DFT results

| crystal | symmetry | method | mean Ti-site bond distance (CN = 6) [Å] |
|---|---|---|---|
| TiSi3O8 | P2/m | GGA-PBE | 1.945 |
| TiPtTe4 | P2/m | rev-vdW-DF2 | 2.777 |
| Hf3TiO8 | P2/m | r²SCAN | 1.994 |
| TiW3Se5Te3 | Pm, No. 6 | PBE+D3(BJ) | 2.564 |